Within transition-state theory on rev-vdW-DF2//r²SCAN+rVV10 (no better than guessing on published processes), the initial uptake of pentakis(dimethylamido)tantalum after the inhibitor acetic acid (100 Pa; a full layer wherever it stays) on bare W(110) surface versus a methylated amorphous SiO2 surface used to model SiOCH, with 2.8 Si-CH3 and 1.4 OH per nm² (under 10 Pa of precursor) (remark: this method missed its lab check on sticking probabilities; first steps on ideal surfaces, not a film's selectivity; one patch of a glass that a learned potential made; the slab may have a lower form; this approach missed its lab check on selectivity; uptake on W(110) is rough) is found to have a log10[uptake rate on W(110) / uptake rate on SiOCH] at 150 °C of -84.8, a log10[uptake rate on W(110) / uptake rate on SiOCH] at 250 °C of -69.4 and a log10[uptake rate on W(110) / uptake rate on SiOCH] at 350 °C of -59.0.
H abstraction from adsorbed cyclo[C(CH2CH3)CH2CH2CH2CH2] giving adsorbed cyclo[C(CH2CH3)CH2CH2CH2CH] and adsorbed H on Ru/Si-terminated CsCl-type RuSi(110) was studied in optB88-vdW//rev-vdW-DF2 (remark: not checked against measurements), where its reaction energy with each species adsorbed separately equals 0.08 eV.
gaseous RuMeCl (name: chloro(methyl)ruthenium) was studied in ωB97M-V//ωB97X-D3(BJ) (remark: a ground state's spin is unsure), where its C 2p character of the vertically ionized orbital equals 46 %, its Ru 5s character of the vertically ionized orbital equals 24 %, its Ru 4d character of the vertically ionized orbital equals 21 %, its fraction of the vertically ionized orbital outside the occupied free-atom shells equals 5 % and its RMS radius of the orbital vacated by vertical ionization equals 1.6 angstrom.
Within one-shot HSE06 on r²SCAN+rVV10 orbitals and geometries, a freestanding HfO2 membrane with (101) faces and 8 cation layers, derived from the polar oIII polymorph (Pca2_1) (polar axis along c, 3 HF adsorbed on each surface per 36 Å² cell) (remark: not checked against measurements; includes the effect of the field from its faces' net charge; it may have no barrier to the lower form; only metastable) is found to have a surface excess energy per unit area relative to the parent crystal and gaseous HF at 0 K, averaged over both sides of -0.471 J/m2, an energy with respect to the bulk monoclinic (P21/c) phase and isolated HF at 0 K of -61.8 meV per cation and an adsorption energy per HF relative to the bare film (negative if favorable) of -1.819 eV.
The Va_O–Va_O complex in argutite (GeO2) (net charge 0 e) was studied in DFT-r2SCAN (remark: such values missed their lab check), where its initial-state shift in Ge 2p core-electron binding energy (ΔCEBE) from its perfect-crystal value, for a single atom 3.3 Å from the defect center equals 0.38 eV, its initial-state chemical shift of the oxygen 1s binding energy with respect to the defect-free host, averaged over 2 atoms 3.6 Å from the defect centre (3rd of 3 environments at that distance in descending order of value) equals 0.10 eV, its initial-state O 1s core-level binding-energy shift relative to the perfect crystal, averaged over 2 atoms 3.6 Å from the defect center (2nd highest value among 3 site types at that distance) equals 0.28 eV, its average O 1s BE shift vs. the defect-free crystal in the initial-state approximation (2 atoms 3.6 Å from the defect centre, highest-valued of 3 groups at this distance) equals 0.38 eV, its O 1s ΔBE (initial state, defective minus perfect crystal, 2-atom average at 3.7 Å from the defect center) equals -0.05 eV and its initial-state shift in O 1s core-electron binding energy (ΔCEBE) from its perfect-crystal value, for a single atom 5.1 Å from the defect center equals 0.43 eV.
The (110) surface plane of Ag [Fm-3m] (no reconstruction) was studied in RPBE on rescaled PBEsol geometries (remark: not checked against measurements), where its WF equals 3.95 eV. When it is measured, the work function is 4.52 eV (single crystal, (110) face, photoelectric).
Within ωB97M-V//ωB97X-D3(BJ), the gas-phase dissociation Ru(allyl)I(CO)2⁺ → Ru(allyl)(CO)2⁺ + I (remark: not checked against measurements) is found to have a ΔE of dissociation at 0 K of 1.42 eV.
Within DFT-PBEsol, an isolated Mo atom adsorbed on Cu(111) covered by two pseudomorphic Zn overlayers (remark: the same calculation in r2SCAN+rVV10 missed its lab check on metal adatoms; the adatom is metastable, as it's lower once it enters or rearranges the surface; functionals disagree on its spin; the added element's arrangement is assumed) is found to have an adatom binding energy relative to the free atom (negative = bound) of -2.657 eV.
Within rev-vdW-DF2, CH2CH2OH/Mo(110) is found to have a net adsorbate charge (Bader partitioning of the electron density) of -0.53 e, a ΔΦ (after minus before adsorption) at one adsorbate per 1.12 nm² of -0.81 eV and a highest harmonic wavenumber of the adsorbate of 3467 cm^-1.
Within HISS, interstitial H in 4H-SiC [P63mc] (net spin 1 μB at charge 0 and 0 μB at charge -1, in a metastable form at charge -1) (remark: one charge is never the lowest (negative U); such values missed their lab check) is found to have an emission FWHM at 0 K for electron capture in charge state 0 of 0.58 eV and an emission bandwidth at 0 K for hole capture by a center of charge -1 of 0.52 eV.
The reaction C2H5O* → C2H4 + OH* at a full inhibitor layer of ethanol (bound by EtOH + OH* → C2H5O* + H2O; 3.4 per nm²) on Mo native oxide, modeled as a-MoO3 with 4.1 OH/nm² (simulation cell cross-section 1.46 nm²) was studied in transition-state theory on optB88-vdW//r²SCAN+rVV10 (remark: r2SCAN+rVV10 missed its lab check on layers' densities and losses; from a constrained structure, not a true saddle; one patch of a glass that a learned potential made; with estimated vibrations), where its common logarithm of the forward-reaction rate coefficient in s⁻¹ at 250 °C equals 0.0.
Within r²SCAN+rVV10, a 4-layer stack of MoSi2N4 in AbBcBbA BcCaCcB AbBcBbA BcCaCcB stacking (atomic planes listed from the bottom, A/B/C for anions and a/b/c for cations) is found to have an interlayer spacing between layers 1 and 2 from the bottom (nearest atomic planes) of 2.991 angstrom, an interlayer spacing between layers 2 and 3 from the bottom (nearest atomic planes) of 2.988 angstrom and an interlayer spacing between layers 3 and 4 from the bottom (nearest atomic planes) of 2.991 angstrom.
Within ωB97M-V/SMD//B3LYP-D4, the first transition state in the aqueous cleavage of the Si-O bond of Si(NH2)3-OSiH3 (a cluster model of silicon oxynitride) by HF2⁻ (3 further explicit waters, etchant at 1 mol/L, associative path; at this point: Si-F forms) is found to have a Wiberg bond index (WBI) for the Si-O bond to the departing group of 0.69, an IAO charge on the central Si atom of 1.81 e, an IAO charge on the leaving O of -1.02 e and a Si-F WBO (bond being formed) of 0.12.
An F atom (bonded to Ta of the surface; one of 2 alike) of reacted CF4 (split into CF2 (on Ta) and 2 × F (on Ta)) on clean (100) facet of the cubic polymorph of TaN (distorted structure) (surface concentration Γ = 0.65 nm⁻²) was studied in RPBE ΔSCF on r²SCAN+rVV10 geometries (remark: its lab check passed, but had no case like this; the thin slab distorts; the surface is metastable, as it has a lower form; the slab is probably too thin, so it may be 0.4 eV off; other products may be lower), where its EB(F 1s) (EF = 0, calibrated to one experimental line) equals 684.25 eV.
CF3 on Ru(0001) with one hcp-hollow O per four surface Ru atoms in a (2×2) arrangement (adsorbed as the whole molecule, 0.99 per square nanometre) was studied in vdW-DF2, where its shortest C_ads–Ru_surf bond distance equals 2.19 angstrom.
one Cu atom on free-standing monolayer GaS with one S vacancy in the upper face was studied in rev-vdW-DF2 on r²SCAN+rVV10 geometries (remark: the same calculation in r2SCAN+rVV10 missed its lab check), where its adsorption energy at the most stable site, relative to the isolated atom (positive = bound) equals 2.41 eV, its energy at the top of the pass-through barrier, relative to the atom far from the sheet equals -0.83 eV, its energy relative to an adatom on the pristine sheet at its deepest site equals -1.53 eV and its relative energy of the pass-through transition state (zero: adatom on pristine sheet) equals 0.05 eV.
missing oxygen atom in amorphous In-Zn oxide with an In-to-Zn atomic ratio of 1:5 was studied in HSE06 (relaxed in HSE06) + transition-state theory with r²SCAN prefactors (remark: a learned potential made the glass; not checked against measurements), where its σEa of the defect diffusion coefficient over samples, charge +2, 100 to 400 °C equals 0.26 eV.
gaseous SnH(OMe)3 (name: hydridotrimethoxotin) was studied in ωB97M-V//ωB97X-D3(BJ) (remark: not checked against measurements), where its vertical ionization potential equals 10.02 eV, its adiabatic ionisation energy equals 9.18 eV, its adiabatic electron affinity equals 0.70 eV and its vertical electron detachment energy of the anion equals 2.38 eV.
An In atom (bonded to 6 O; 3.85 Å from the defect) at an O vacancy holding one H (charge +1; as H on metal; the missing O was bonded to 1 In and 3 Zn; nearest metals Zn at 1.9 Å, Zn at 2.3 Å, In at 2.6 Å, Zn at 2.9 Å and Ga at 3.2 Å) in a-InGaZnO4 (cooling rate 270 K/ps) was studied in DFT-r2SCAN (remark: such values missed their lab check, which had only other elements; a learned potential made the glass; includes a lasting rearrangement of the glass), where its ¹¹⁵In C_Q equals 253 MHz and its quadrupole asymmetry parameter η equals 0.46.
The H_i–O_i complex in corundum (Al2O3) (net charge +1 e) was studied in DFT-r2SCAN (remark: such values missed their lab check, which had only other elements), where its initial-state ΔEB(Al 2p), defective minus perfect crystal, for a single atom 2.2 Å from the defect centre (lower signed value of 2 site types there) equals 0.59 eV, its average initial-state Al 2p core-level shift (CLS, binding-energy scale) from pristine bulk for 2 atoms in the shell 2.2 Å from the defect center, higher in value of the shell's 2 environments equals 0.73 eV, its initial-state shift in Al 2p core-electron binding energy (ΔCEBE) from its perfect-crystal value, for a single atom 2.5 Å from the defect center equals 0.53 eV, its initial-state shift in Al 2p core-electron binding energy (ΔCEBE) from its perfect-crystal value, for a single atom 2.8 Å from the defect center equals 0.52 eV, its initial-state ΔEB(Al 2p), defective minus perfect crystal, for a single atom 3.2 Å from the defect centre (lower signed value of 2 site types there) equals 0.56 eV and its initial-state Al 2p core-level shift (CLS, binding-energy scale) from pristine bulk for one atom in the shell 3.2 Å from the defect center, higher in value of the shell's 2 site classes equals 0.68 eV.
Within r²SCAN+rVV10//rev-vdW-DF2, atomic H adsorbed on Ir(111) precovered with 7.8 Si per nm² (1.03 nm² cell) (remark: the same calculation in rev-vdW-DF2 missed its lab check on clean surfaces) is found to have a formation energy E_f with respect to gaseous H2 of -0.63 eV and a ΔΔE_ads vs. clean surface (positive = weaker binding) of -0.01 eV.
S_N in α-Si3N4 [P31c] (Wyckoff 6c, CN = 3 (Si), d_avg = 1.73 Å) was studied in G₀W₀@r²SCAN + r²SCAN relaxation energies (remark: an unsure finite-size correction; a charge may not be stable; the host's gap may be too narrow; not converged with the cell's size; not checked against measurements), where its (2−/3−) charge transition level above the VBM equals 5.51 eV.
Within DFT-HSE06, the O_As–Va_Ga complex in gallium arsenide GaAs (charge 0, spin 1, about Cs symmetry, nucleus: As with 3 Ga at 2.44 to 2.46 Å, with the most spin, mean of 2 alike) is found to have an arsenic-75 quadrupolar coupling constant CQ of 75.1 MHz, a η of 0.28, a Voronoi atomic spin population ρ of 0.415 electrons, an integrated s spin density inside the atomic PAW sphere of 0.022 electrons and a p-orbital spin population in the atom's PAW sphere of 0.206 electrons.
Within TASK on r²SCAN geometries, crystalline InGaZnO4 (R3m) at a substitutional W doping level of 1.4×10²¹/cm³ (Zn-site fraction 11.1%) (non-SOC calculation, crystal with distinct Ga and Zn layers, ordered array of charge-neutral dopants, local symmetry Cs, undoped lattice constants from r2SCAN) (remark: not checked against measurements) is found to have a calculated average majority-spin in-gap impurity band energy relative to the VBM of 2.47 eV, a calculated lower edge of the spin-up (majority) impurity band in the bandgap relative to EV of 2.44 eV, a calculated energy above Ev of the top of the majority-spin impurity band in the band gap of 2.50 eV, an electron occupancy of the in-gap impurity band in the majority-spin channel of 100 %, a dopant (W) contribution to the spin-majority defect band in the gap of 71 % and a contribution from the neighbours of W to the impurity band in the band gap (majority spin) of 17 %.